Relaxed structures from a DFT study of these cases:
- an O vacancy with added H near the interface of amorphous Al2O3 on amorphous SiO2
- an O vacancy near the interface of amorphous Al2O3 on amorphous SiO2

They can include metastable forms and reference structures, such as a clean host or a free molecule. Learned potentials proposed many of the starting structures, and made any amorphous part.

A periodic cell (Al52HO147Si35, net moment 1 μB), relaxed in r2SCAN:
235
Lattice="11 0 0 0 11 0 0 0 24.3453" pbc="T T T"
Al 2.474 8.436 0.065
Al 5.378 0.942 0.176
Al 2.578 2.916 0.154
O 2.944 6.264 0.203
Si 7.206 7.369 0.197
O 4.295 8.583 0.304
O 1.151 1.935 0.417
Si 8.984 5.112 0.415
O 4.124 2.136 0.544
Al 6.08 4.775 0.573
O 2.582 10.218 0.69
Al 1.102 0.179 0.78
Al 10.602 2.774 0.864
O 7.73 4.31 1.138
O 9.464 1.556 1.166
O 6.171 6.507 1.17
Al 9.913 7.738 1.226
O 8.154 8.302 1.182
O 9.611 6.014 1.654
O 1.951 7.949 1.698
O 5.197 0.16 1.782
O 2.708 3.738 1.777
Al 4.125 9.745 1.758
Al 2.45 6.259 1.92
O 5.506 4.079 2.066
Al 4.226 2.94 2.201
O 10.992 3.54 2.414
O 0.741 10.847 2.511
Al 8.545 1.264 2.554
O 10.598 8.525 2.576
O 5.725 8.563 2.682
Al 7.425 9.105 2.724
O 7.54 10.834 2.779
Al 5.488 6.803 2.89
Al 1.367 9.163 2.877
Al 7.177 4.094 2.994
Al 10.372 5.131 3.016
O 1.261 5.538 3.014
O 7.133 2.259 3.141
Al 1.587 3.685 3.216
O 3.756 6.436 3.17
O 3.164 9.775 3.248
Al 5.962 0.854 3.291
O 4.473 1.999 3.665
O 8.803 4.357 3.697
Al 0.385 0.864 3.905
O 9.661 1.34 3.934
O 1.716 2.001 3.914
O 6.413 5.617 3.899
O 8.386 8.326 3.949
O 10.175 6.26 4.338
Al 10.241 7.992 4.289
O 2.851 4.074 4.446
O 1.027 8.535 4.509
O 5.57 10.809 4.701
Al 3.036 5.783 4.756
Al 3.898 10.23 4.772
Al 3.205 2.335 5.013
Al 9.116 5.178 5.343
Al 9.424 2.351 5.371
O 10.892 3.286 5.417
O 0.295 10.892 5.433
O 3.039 0.527 5.642
O 6.111 7.817 5.647
Al 6.228 5.976 5.725
Al 7.9 8.229 5.661
O 3.582 8.766 5.72
O 4.391 5.834 5.861
O 8.36 3.6 6.05
Al 1.885 8.317 5.989
O 8.002 10.047 5.995
O 8.019 6.408 6.059
O 1.944 6.564 6.092
O 9.831 8.393 6.087
Al 6.518 10.963 6.239
Al 9.722 10.378 6.37
Al 1.61 0.151 6.588
O 9.509 1.197 6.693
O 6.536 1.576 6.737
O 3.504 2.988 6.717
O 10.27 5.432 6.732
O 6.055 4.529 6.904
Al 4.864 8.275 6.865
Al 10.938 3.876 7.037
Al 7.077 3.129 7.141
Al 4.315 4.602 7.268
O 5.714 9.818 7.268
O 1.647 9.514 7.359
Al 9.683 6.82 7.625
O 1.249 1.442 7.717
O 1.485 4.22 7.717
Al 1.75 5.941 7.785
O 10.08 10.431 8.146
Al 10.468 1.268 8.291
Al 2.483 2.824 8.26
O 3.441 5.892 8.339
O 10.069 3.061 8.384
O 0.383 6.956 8.432
O 8.619 8.065 8.436
O 3.965 8.774 8.542
O 8.668 5.674 8.767
O 7.289 3.325 8.964
O 4.22 3.669 9
Al 2.394 9.384 8.999
Al 5.561 9.547 8.991
H 7.376 10.345 9.017
Al 8.86 9.636 9.116
Al 8.935 4.034 9.343
Al 7.484 6.949 9.283
O 5.164 0.115 9.734
Al 5.792 3.753 9.836
O 6.202 8.167 9.891
O 1.887 2.728 9.958
O 2.455 10.882 9.953
Al 3.642 5.389 10.131
O 10.783 0.963 10.15
O 1.69 5.467 10.216
Al 0.618 6.894 10.201
O 1.834 8.235 10.298
O 5.572 5.391 10.381
Al 6.484 0.887 10.676
O 8.179 1.19 10.69
Al 1.529 1.233 10.809
O 9.304 9.854 10.763
O 9.708 4.114 10.907
Si 9.53 0.394 11.108
O 7.709 6.73 11.08
O 10.265 7.297 11.135
Al 3.978 10.823 11.115
O 5.832 2.535 11.173
O 3.942 6.894 11.163
Al 1.464 3.96 11.289
Al 5.817 7.046 11.304
Si 2.85 7.998 11.63
O 3.273 4.173 11.709
O 3.619 9.337 11.903
O 5.711 -0.001 12.008
O 3.054 0.998 12.072
Si 8.977 7.112 12.065
O 0.849 2.314 12.19
O 7.533 4.045 12.303
Si 9.132 4.333 12.406
O 9.946 0.665 12.641
O 0.836 4.92 12.637
Si 6.36 3.068 12.696
O 1.89 7.388 12.759
O 5.964 7.762 12.897
O 9.225 5.815 13.009
O 8.527 8.302 13.072
Si 10.656 1.986 13.286
Si 3.615 4.077 13.313
O 9.676 3.235 13.432
O 5.228 3.944 13.424
O 6.798 1.745 13.527
Si 6.024 0.296 13.577
Si 1.541 6.003 13.572
Si 3.173 1.139 13.713
Si 7.081 8.445 13.826
O 3.023 2.723 14.009
O 2.979 5.358 14.07
O 6.845 10.057 14.144
O 4.59 0.571 14.255
O 2.068 0.223 14.433
O 0.013 1.645 14.815
O 0.577 6.444 14.767
O 7.143 7.771 15.292
Si 0.989 0.62 15.582
Si 10.933 6.534 16.227
O 0.238 10.336 16.159
O 9.762 5.439 16.481
O 10.285 7.995 16.498
O 1.744 1.352 16.782
Si 6.889 7.867 16.878
O 5.397 7.322 17.195
O 1.127 6.295 17.277
Si 10.677 9.339 17.302
O 7.101 9.443 17.337
O 7.781 6.747 17.633
O 8.153 1.212 17.654
O 1.72 3.762 17.663
Si 8.827 5.536 17.812
O 3.21 8.345 17.914
O 8.176 4.035 18.016
Si 1.855 2.231 18.112
O 9.457 10.011 18.095
Si 7.97 10.61 18.118
Si 1.866 5.257 18.247
O 3.424 5.708 18.236
Si 4.227 7.127 18.263
O 0.722 8.983 18.465
Si 8.015 2.54 18.652
O 3.302 1.975 18.799
O 9.761 6.072 19.031
Si 2.219 8.991 19.009
O 0.748 1.749 19.216
O 6.539 2.301 19.309
O 2.638 10.504 19.287
O 7.288 10.766 19.588
O 1.138 5.242 19.705
O 4.752 7.254 19.808
Si 3.342 0.798 19.917
O 9.075 2.45 19.898
Si 6.356 0.95 20.212
O 4.841 0.44 20.268
Si 10.706 5.746 20.309
O 2.371 8.085 20.344
Si 0.817 1.415 20.821
Si 3.719 7.508 21.044
O 9.773 4.715 21.127
O 2.408 1.27 21.178
O 0.021 0.1 21.288
Si 9.597 3.147 21.283
O 0.045 6.859 21.393
O 0.085 2.599 21.635
O 6.7 1.276 21.722
O 3.453 6.188 21.922
O 4.374 8.643 21.989
O 9.992 8.99 22.207
O 8.562 2.862 22.49
Si 0.095 7.873 22.638
Si 10.212 10.533 22.594
O 8.793 0.263 22.826
Si 7.769 1.504 22.897
O 1.61 8.353 22.939
O 2.588 4.024 23.216
Si 3.511 5.335 23.294
Si 5.134 9.094 23.311
O 6.543 8.286 23.43
O 5.228 10.661 23.4
O 5.049 4.886 23.584
O 8.099 6.181 23.86
O 0.022 10.548 23.974
O 10.586 7.324 24.07
O 6.902 1.707 24.242
O 10.113 4.148 24.233

A periodic cell (Al52HO147Si35, net moment 1 μB), relaxed in r2SCAN:
235
Lattice="11 0 0 0 11 0 0 0 24.3453" pbc="T T T"
Al 2.396 8.412 0.041
Al 5.353 0.993 0.147
Al 2.511 2.917 0.144
O 2.878 6.343 0.187
Si 7.137 7.418 0.236
O 1.061 1.956 0.373
Si 8.905 5.152 0.403
O 4.204 8.69 0.354
O 4.081 2.161 0.519
Al 6.002 4.816 0.582
O 2.406 10.289 0.606
Al 0.906 0.215 0.758
Al 10.525 2.806 0.841
O 7.655 4.349 1.129
O 9.438 1.543 1.172
O 6.079 6.546 1.169
Al 9.856 7.767 1.228
O 8.098 8.317 1.236
O 9.552 6.042 1.635
Al 3.859 9.984 1.629
O 1.876 7.997 1.692
O 5.143 0.187 1.754
O 2.651 3.721 1.765
Al 2.392 6.312 1.924
O 5.442 4.114 2.079
Al 4.177 2.952 2.19
O 10.927 3.546 2.394
O 0.628 10.863 2.501
Al 8.506 1.277 2.564
O 10.525 8.534 2.598
Al 7.413 9.102 2.818
O 7.496 10.844 2.789
O 1.197 5.539 2.948
Al 5.443 6.785 2.905
O 5.795 8.48 2.929
Al 1.267 9.191 2.873
Al 7.136 4.116 2.996
Al 10.329 5.152 2.979
O 7.085 2.279 3.106
Al 1.525 3.683 3.191
O 3.699 6.433 3.169
O 3.078 9.861 3.195
Al 5.931 0.864 3.278
O 4.425 1.992 3.643
O 8.768 4.389 3.671
Al 0.324 0.882 3.913
O 1.672 1.991 3.87
O 6.378 5.63 3.922
O 9.602 1.369 3.958
O 8.384 8.384 4.07
O 10.169 6.272 4.312
Al 10.204 8.001 4.329
O 2.764 4.063 4.439
O 0.994 8.551 4.51
Al 3.865 10.288 4.703
O 5.551 10.839 4.714
Al 3.047 5.749 4.761
Al 3.157 2.331 4.999
Al 9.119 5.197 5.324
Al 9.416 2.369 5.409
O 10.904 3.275 5.416
O 0.227 10.915 5.442
O 2.977 0.53 5.608
O 3.615 8.803 5.642
O 4.417 5.696 5.808
Al 6.223 5.955 5.762
Al 7.888 8.225 5.782
Al 1.919 8.328 5.945
O 8.37 3.648 6.031
O 8.004 6.4 5.995
O 2.015 6.584 6.099
O 7.978 10.046 6.087
O 6.108 7.745 6.189
O 9.836 8.339 6.169
Al 6.512 0.031 6.254
Al 9.684 10.434 6.449
Al 1.564 0.143 6.597
O 6.543 1.663 6.665
O 3.559 2.953 6.694
O 10.304 5.464 6.692
O 9.446 1.245 6.754
Al 0.024 3.933 7.007
O 6.117 4.601 7.012
Al 4.749 8.549 6.964
Al 7.123 3.175 7.151
Al 4.362 4.547 7.263
O 1.712 9.494 7.304
O 5.684 9.993 7.364
Al 9.844 6.888 7.592
O 1.28 1.487 7.691
O 1.592 4.236 7.673
Al 1.904 5.943 7.81
O 10.309 10.533 8.109
Al 10.505 1.359 8.301
Al 2.541 2.799 8.257
O 3.594 5.903 8.332
O 10.139 3.161 8.36
O 0.508 6.88 8.459
O 9.015 8.2 8.59
O 3.948 8.815 8.577
O 8.704 5.783 8.725
O 7.376 3.341 8.948
O 4.266 3.64 8.992
Al 2.273 9.335 9.06
Al 5.619 9.638 9.1
Al 8.978 4.123 9.305
Al 7.86 7.185 9.421
Al 10.169 9.318 9.369
O 6.263 7.977 9.625
H 7.107 10.366 9.589
O 4.951 0.192 9.737
Al 5.86 3.677 9.834
O 1.945 2.695 9.953
O 2.343 10.816 10.04
O 10.761 1.06 10.145
Al 3.757 5.336 10.139
O 1.821 5.399 10.183
Al 0.745 6.816 10.249
O 5.656 5.302 10.402
O 1.994 8.088 10.374
Al 6.516 0.707 10.562
Al 1.514 1.228 10.824
O 8.171 1.248 10.751
O 9.401 9.907 10.791
O 9.722 4.205 10.879
Si 9.516 0.462 11.105
O 5.883 2.46 11.14
O 7.839 6.802 11.13
Al 3.926 10.823 11.138
O 4.073 6.83 11.195
Al 5.923 6.963 11.223
O 10.371 7.32 11.16
Al 1.568 3.932 11.296
O 3.348 4.118 11.737
Si 2.998 7.937 11.695
O 3.718 9.305 11.921
O 5.733 10.944 11.974
O 3.027 0.969 12.121
Si 9.101 7.134 12.147
O 0.886 2.354 12.185
O 7.563 4.035 12.292
Si 9.152 4.341 12.387
O 9.993 0.702 12.635
Si 6.417 2.995 12.641
O 0.92 4.974 12.581
O 6.078 7.77 12.788
O 2.062 7.372 12.866
O 9.292 5.806 13.036
O 8.637 8.306 13.153
Si 10.698 2.013 13.281
Si 3.691 4.006 13.34
O 9.727 3.265 13.416
O 5.297 3.856 13.425
Si 6.069 0.261 13.526
O 6.861 1.694 13.501
Si 1.639 5.97 13.6
Si 3.212 1.093 13.75
Si 7.129 8.438 13.801
O 3.071 2.675 14.054
O 3.045 5.276 14.111
O 6.898 10.037 14.121
O 4.644 0.522 14.238
O 2.117 0.185 14.501
O 0.076 1.675 14.803
O 0.637 6.389 14.775
O 7.09 7.743 15.262
Si 1.002 0.623 15.593
Si 10.955 6.522 16.213
O 0.197 10.363 16.151
O 10.3 7.989 16.446
O 9.781 5.429 16.463
O 1.732 1.347 16.813
Si 6.87 7.852 16.853
O 5.389 7.306 17.217
O 1.124 6.312 17.297
Si 10.658 9.331 17.271
O 7.079 9.428 17.312
O 8.152 1.192 17.628
O 7.782 6.733 17.588
O 1.708 3.775 17.665
Si 8.828 5.526 17.78
O 3.209 8.359 17.919
O 8.181 4.022 17.985
Si 1.836 2.247 18.124
O 9.428 9.97 18.081
Si 7.951 10.592 18.095
Si 1.857 5.265 18.261
O 3.413 5.719 18.274
Si 4.217 7.138 18.284
O 0.704 8.976 18.433
Si 8.001 2.525 18.615
O 3.279 1.999 18.823
O 9.746 6.072 19.008
Si 2.192 9.002 18.993
O 0.725 1.771 19.227
O 6.513 2.291 19.248
O 2.585 10.522 19.274
O 7.266 10.766 19.567
O 1.117 5.239 19.714
O 4.727 7.286 19.835
Si 3.311 0.799 19.914
O 9.043 2.432 19.878
O 4.812 0.413 20.225
Si 6.319 0.952 20.166
Si 10.676 5.742 20.293
O 2.334 8.106 20.338
Si 0.79 1.416 20.825
O 9.733 4.707 21.093
Si 3.67 7.525 21.052
O 2.381 1.259 21.187
O 10.985 0.102 21.28
Si 9.566 3.14 21.255
O 10.999 6.843 21.395
O 0.051 2.599 21.635
O 6.619 1.328 21.678
O 3.382 6.195 21.909
O 4.301 8.634 22.044
O 9.92 8.982 22.139
O 8.528 2.864 22.459
Si 10.12 10.523 22.542
Si 0.024 7.885 22.614
O 8.695 0.253 22.73
Si 7.709 1.519 22.839
O 1.535 8.376 22.913
O 2.498 4.066 23.241
Si 3.433 5.366 23.294
Si 5.058 9.147 23.343
O 5.126 10.719 23.378
O 6.475 8.365 23.493
O 4.964 4.911 23.598
O 8.018 6.236 23.868
O 10.857 10.527 23.962
O 10.515 7.37 24.06
O 6.881 1.724 24.207
O 10.021 4.175 24.215

A periodic cell (Al52HO147Si35, charge -1), relaxed in r2SCAN:
235
Lattice="11 0 0 0 11 0 0 0 24.3453" pbc="T T T"
Al 2.43 8.464 0.045
Al 5.399 1.01 0.148
Al 2.544 2.922 0.11
O 2.912 6.379 0.183
O 1.081 1.974 0.348
Si 7.199 7.456 0.27
Si 8.94 5.178 0.409
O 4.241 8.729 0.35
O 4.112 2.162 0.493
O 2.447 10.346 0.548
Al 6.037 4.854 0.585
Al 0.931 0.233 0.76
Al 10.551 2.829 0.837
O 7.688 4.371 1.119
O 9.47 1.56 1.173
O 6.132 6.576 1.184
Al 9.924 7.784 1.285
O 8.17 8.347 1.266
O 9.583 6.061 1.642
Al 3.876 10.048 1.597
O 5.204 0.197 1.742
O 2.686 3.733 1.708
O 1.948 8.064 1.707
Al 2.44 6.373 1.929
O 5.474 4.12 2.055
Al 4.204 2.97 2.171
O 10.95 3.565 2.385
O 0.658 10.866 2.496
Al 8.544 1.304 2.578
O 10.626 8.504 2.663
O 7.551 10.859 2.813
O 1.214 5.567 2.867
Al 5.488 6.806 2.932
Al 7.489 9.115 2.868
Al 7.164 4.123 3.001
Al 10.356 5.169 2.984
O 5.881 8.484 2.96
Al 1.335 9.206 2.962
O 7.113 2.293 3.094
Al 1.572 3.734 3.128
O 3.745 6.464 3.174
O 3.105 9.945 3.152
Al 5.975 0.871 3.294
O 4.459 1.991 3.605
O 8.795 4.411 3.664
O 1.69 2.045 3.814
Al 0.357 0.918 3.888
O 6.375 5.598 3.926
O 9.642 1.413 3.96
O 8.481 8.388 4.093
O 2.859 4.099 4.328
O 10.234 6.252 4.342
Al 10.326 7.981 4.404
O 1.086 8.607 4.63
Al 3.891 10.33 4.67
O 5.584 10.849 4.725
Al 3.105 5.766 4.784
Al 3.171 2.366 4.936
Al 9.171 5.154 5.348
O 0.242 10.98 5.428
O 2.995 0.586 5.536
Al 9.495 2.355 5.46
O 10.963 3.281 5.477
O 3.694 8.813 5.484
Al 6.266 5.896 5.77
Al 7.944 8.165 5.788
O 4.441 5.719 5.901
O 8.384 3.588 6.02
O 8.031 6.343 5.971
O 2.014 6.552 5.995
O 6.165 7.701 6.141
Al 2.086 8.353 6.127
O 7.967 9.986 6.145
O 9.879 8.326 6.199
Al 6.449 10.915 6.336
Al 9.716 10.428 6.42
Al 1.604 0.255 6.559
O 3.492 2.982 6.603
O 6.56 1.552 6.734
O 10.324 5.452 6.709
O 9.463 1.215 6.784
Al 4.705 8.343 6.852
O 6.159 4.504 6.971
Al 0.133 3.978 7.063
Al 7.162 3.075 7.17
Al 4.42 4.411 7.284
O 1.784 9.721 7.344
O 5.469 9.862 7.411
Al 9.986 6.886 7.61
O 1.286 1.565 7.683
O 1.667 4.374 7.739
Al 2.171 6.144 7.785
O 3.224 7.92 7.806
O 10.297 10.467 8.123
Al 10.549 1.337 8.315
Al 2.566 2.86 8.275
O 10.194 3.137 8.363
O 0.611 6.957 8.432
O 3.71 5.586 8.512
O 8.975 8.031 8.558
O 8.78 5.653 8.745
H 7.668 10.151 8.703
O 4.395 3.262 8.85
O 7.395 3.298 8.978
Al 2.609 9.321 8.982
Al 9.136 9.649 9.109
Al 5.902 9.738 9.163
Al 9.019 4.023 9.338
Al 7.868 6.979 9.402
O 6.349 7.926 9.565
O 4.244 9.529 9.748
Al 5.824 3.64 9.799
O 1.905 2.757 9.969
O 2.272 10.858 9.992
O 10.728 1.058 10.161
Al 0.737 6.904 10.218
Al 3.678 5.395 10.322
O 1.777 5.481 10.347
O 1.934 8.224 10.358
Al 6.492 0.823 10.536
O 5.564 5.254 10.454
Al 1.516 1.24 10.803
O 9.386 9.867 10.783
O 8.174 1.185 10.866
O 9.723 4.095 10.932
O 7.806 6.696 11.133
O 10.335 7.234 11.145
Al 3.774 10.561 11.149
Si 9.544 0.416 11.159
O 5.849 2.498 11.164
O 4.031 6.955 11.202
Al 5.892 6.976 11.172
Al 1.487 3.934 11.324
Si 2.866 7.981 11.74
O 3.307 4.143 11.765
O 5.531 10.964 11.854
O 3.016 0.942 12.058
Si 9.085 7.054 12.128
O 0.864 2.302 12.201
O 3.381 9.335 12.329
O 7.533 4.031 12.355
Si 9.134 4.274 12.426
O 10.05 0.599 12.686
Si 6.366 3.009 12.662
O 0.843 4.788 12.734
O 1.888 7.212 12.749
O 6.047 7.769 12.738
O 9.289 5.748 13.056
O 8.614 8.244 13.12
Si 10.694 1.959 13.304
Si 5.951 0.232 13.419
O 9.651 3.155 13.441
Si 3.646 3.99 13.369
O 6.764 1.65 13.451
O 5.253 3.86 13.468
Si 1.562 5.887 13.623
Si 3.16 1.05 13.682
Si 7.106 8.43 13.737
O 3.035 2.633 14.026
O 6.855 10.036 13.96
O 4.576 0.474 14.219
O 2.999 5.257 14.151
O 2.059 0.17 14.463
O 0.056 1.679 14.849
O 0.612 6.401 14.806
O 7.056 7.798 15.234
Si 1.012 0.63 15.599
Si 10.949 6.546 16.242
O 0.224 10.383 16.215
O 9.78 5.451 16.503
O 10.301 8.013 16.487
O 1.79 1.365 16.79
Si 6.857 7.892 16.825
O 5.38 7.341 17.204
O 1.125 6.337 17.32
Si 10.663 9.352 17.314
O 7.08 9.468 17.292
O 8.153 1.226 17.628
O 7.773 6.778 17.57
O 1.716 3.793 17.669
Si 8.816 5.573 17.805
O 3.19 8.365 17.919
O 8.167 4.069 18.015
Si 1.861 2.259 18.106
O 9.423 9.996 18.105
Si 7.949 10.624 18.089
Si 1.856 5.281 18.271
O 3.414 5.735 18.286
Si 4.216 7.158 18.278
O 0.695 8.992 18.492
Si 8.004 2.558 18.617
O 3.298 2.025 18.824
O 9.725 6.136 19.037
Si 2.201 9.021 19.008
O 0.744 1.764 19.198
O 6.516 2.32 19.251
O 2.615 10.542 19.254
O 7.26 10.792 19.558
O 1.099 5.253 19.715
O 4.746 7.312 19.82
Si 3.325 0.821 19.91
O 9.056 2.453 19.87
O 4.822 0.445 20.243
Si 6.329 0.982 20.171
Si 10.669 5.773 20.309
O 2.37 8.144 20.359
Si 0.801 1.436 20.803
O 9.714 4.731 21.087
Si 3.711 7.552 21.059
O 2.388 1.27 21.177
Si 9.588 3.161 21.245
O 10.978 0.14 21.273
O 0.026 6.837 21.437
O 0.09 2.649 21.59
O 6.652 1.365 21.674
O 3.417 6.219 21.904
O 4.378 8.646 22.041
O 9.966 8.992 22.131
O 8.585 2.852 22.463
Si 10.139 10.535 22.542
Si 0.067 7.906 22.638
O 8.698 0.235 22.726
Si 7.742 1.524 22.841
O 1.581 8.401 22.908
O 2.546 4.089 23.218
Si 3.468 5.398 23.298
Si 5.113 9.172 23.352
O 5.179 10.745 23.361
O 6.534 8.406 23.528
O 5.005 4.956 23.595
O 8.069 6.279 23.877
O 10.882 10.553 23.955
O 10.574 7.428 24.099
O 6.922 1.745 24.204
O 10.05 4.201 24.207

A periodic cell (Al52HO147Si35, charge -1), relaxed in r2SCAN:
235
Lattice="11 0 0 0 11 0 0 0 24.3453" pbc="T T T"
Al 2.385 8.426 0.042
Al 2.493 2.934 0.146
Al 5.324 0.998 0.154
O 2.863 6.347 0.188
Si 7.122 7.434 0.229
O 4.196 8.684 0.342
O 1.046 1.965 0.355
Si 8.885 5.164 0.392
O 4.061 2.177 0.518
Al 5.98 4.833 0.578
O 2.418 10.293 0.593
Al 0.919 0.221 0.739
Al 10.506 2.818 0.821
O 9.4 1.564 1.126
O 7.632 4.361 1.109
O 6.062 6.561 1.156
Al 9.832 7.78 1.238
O 8.076 8.335 1.228
O 9.53 6.052 1.622
Al 3.866 9.965 1.642
O 1.856 8.007 1.685
O 5.125 0.194 1.752
O 2.626 3.741 1.758
Al 2.369 6.32 1.929
O 5.418 4.133 2.069
Al 4.151 2.976 2.194
O 10.907 3.558 2.366
Al 8.485 1.301 2.534
O 0.623 10.872 2.471
O 10.496 8.564 2.596
Al 7.382 9.126 2.815
O 7.479 10.867 2.77
O 1.165 5.547 2.933
Al 5.42 6.807 2.901
O 5.752 8.512 2.879
Al 1.248 9.198 2.873
Al 7.112 4.138 2.995
Al 10.306 5.161 2.97
O 7.064 2.299 3.086
Al 1.494 3.697 3.196
O 3.679 6.444 3.167
O 3.058 9.867 3.189
Al 5.913 0.883 3.28
O 4.414 2.01 3.632
O 8.75 4.399 3.649
O 1.657 2.004 3.845
Al 0.313 0.891 3.884
O 9.603 1.413 3.901
O 6.357 5.652 3.904
O 8.341 8.4 4.061
O 10.135 6.297 4.283
Al 10.176 8.025 4.334
O 2.755 4.072 4.42
O 0.982 8.534 4.492
Al 3.85 10.287 4.704
O 5.534 10.851 4.704
Al 3.05 5.751 4.777
Al 3.146 2.337 4.991
Al 9.419 2.427 5.348
Al 9.101 5.23 5.315
O 10.899 3.356 5.357
O 0.201 10.935 5.398
O 2.957 0.545 5.574
O 3.619 8.782 5.6
O 4.42 5.67 5.807
Al 6.211 5.971 5.773
Al 7.868 8.241 5.792
Al 1.915 8.334 5.93
O 8.357 3.675 5.996
O 7.972 6.417 5.959
O 2.03 6.586 6.1
O 9.809 8.368 6.144
O 7.943 10.068 6.078
O 6.079 7.757 6.209
Al 6.476 0.041 6.269
Al 9.65 10.478 6.427
Al 1.541 0.147 6.569
O 9.439 1.306 6.684
O 6.526 1.679 6.656
O 3.567 2.948 6.676
O 10.283 5.498 6.669
Al 0.03 3.977 6.976
O 6.135 4.603 7.007
Al 4.693 8.554 6.983
Al 7.144 3.177 7.145
O 1.713 9.519 7.223
Al 4.389 4.52 7.274
O 5.629 10.007 7.364
O 1.61 4.233 7.642
Al 9.888 6.9 7.635
O 1.272 1.504 7.659
Al 1.956 5.929 7.819
O 10.241 10.605 8.071
Al 2.545 2.792 8.243
Al 10.487 1.393 8.267
O 10.14 3.2 8.324
O 3.639 5.878 8.343
O 0.54 6.777 8.467
O 9.113 8.227 8.605
O 3.878 8.807 8.581
O 8.711 5.818 8.731
O 7.401 3.343 8.939
O 4.298 3.6 8.977
Al 2.021 9.312 9.139
Al 5.548 9.614 9.103
Al 8.988 4.157 9.297
Al 10.38 9.355 9.338
Al 7.926 7.267 9.442
H 7.081 10.353 9.543
O 6.284 7.98 9.646
O 4.94 0.169 9.772
Al 5.879 3.649 9.835
O 1.962 2.701 9.943
O 10.759 1.094 10.114
O 2.354 10.815 10.105
Al 3.792 5.35 10.168
O 1.875 5.401 10.213
Al 0.798 6.866 10.252
O 5.686 5.276 10.404
O 2.106 8.027 10.487
Al 6.528 0.655 10.558
O 8.177 1.219 10.747
O 9.447 9.883 10.734
Al 1.509 1.231 10.801
O 9.723 4.2 10.877
Si 9.531 0.429 11.062
O 5.9 2.43 11.141
O 7.896 6.818 11.14
Al 5.985 6.941 11.236
Al 3.905 10.788 11.158
Al 1.609 3.936 11.305
O 4.151 6.793 11.286
O 10.451 7.247 11.252
O 3.379 4.081 11.774
Si 3.081 7.909 11.792
O 3.771 9.297 12.016
O 5.79 10.9 11.99
O 3.088 0.972 12.162
O 0.916 2.344 12.175
Si 9.154 7.103 12.18
O 7.569 4.012 12.292
Si 9.156 4.315 12.386
O 10.026 0.672 12.595
Si 6.437 2.956 12.638
O 0.969 4.953 12.619
O 6.144 7.742 12.813
O 2.174 7.351 12.997
O 9.281 5.763 13.072
Si 10.718 1.981 13.245
O 8.702 8.277 13.198
O 9.741 3.227 13.4
Si 3.717 3.955 13.376
Si 6.121 0.229 13.53
O 6.905 1.667 13.507
O 5.323 3.8 13.452
Si 1.692 5.936 13.645
Si 3.271 1.056 13.779
Si 7.187 8.419 13.818
O 3.105 2.631 14.114
O 6.958 10.016 14.149
O 3.077 5.212 14.175
O 4.705 0.49 14.271
O 2.179 0.144 14.542
O 0.105 1.634 14.767
O 0.661 6.338 14.813
O 7.125 7.727 15.289
Si 1.027 0.601 15.576
O 0.21 10.347 16.143
Si 10.955 6.508 16.226
O 10.298 7.977 16.445
O 9.774 5.424 16.489
O 1.712 1.343 16.816
Si 6.87 7.843 16.866
O 5.385 7.294 17.22
O 1.103 6.319 17.343
Si 10.655 9.326 17.256
O 7.061 9.422 17.334
O 8.142 1.192 17.634
O 7.774 6.734 17.63
O 1.698 3.777 17.669
Si 8.823 5.527 17.803
O 3.197 8.348 17.911
O 8.172 4.023 18.006
Si 1.825 2.246 18.117
O 9.422 9.971 18.061
Si 7.943 10.589 18.094
Si 1.846 5.26 18.28
O 3.404 5.713 18.289
Si 4.209 7.133 18.282
O 0.691 8.979 18.434
Si 7.995 2.522 18.623
O 3.267 1.998 18.822
O 9.742 6.067 19.033
Si 2.182 8.997 18.982
O 0.714 1.776 19.224
O 6.505 2.289 19.255
O 2.585 10.516 19.257
O 7.266 10.766 19.572
O 1.111 5.218 19.738
O 4.717 7.292 19.833
Si 3.302 0.793 19.906
O 9.036 2.424 19.887
O 4.805 0.412 20.219
Si 6.314 0.948 20.169
Si 10.672 5.729 20.315
O 2.321 8.106 20.33
Si 0.779 1.413 20.818
Si 3.658 7.534 21.049
O 9.72 4.696 21.109
O 2.369 1.242 21.18
O 10.954 0.105 21.254
Si 9.559 3.128 21.266
O 10.997 6.826 21.419
O 0.049 2.594 21.639
O 6.611 1.322 21.68
O 3.37 6.206 21.908
O 4.293 8.65 22.029
O 9.921 8.98 22.124
O 8.524 2.841 22.468
Si 10.111 10.522 22.529
Si 0.021 7.889 22.621
O 8.676 0.23 22.732
Si 7.697 1.503 22.85
O 1.534 8.379 22.907
O 2.486 4.075 23.231
Si 3.418 5.376 23.294
Si 5.043 9.157 23.337
O 5.104 10.729 23.373
O 6.463 8.379 23.479
O 4.951 4.922 23.585
O 8.007 6.257 23.855
O 10.871 10.545 23.934
O 10.508 7.401 24.071
O 6.858 1.715 24.206
O 10.001 4.193 24.195
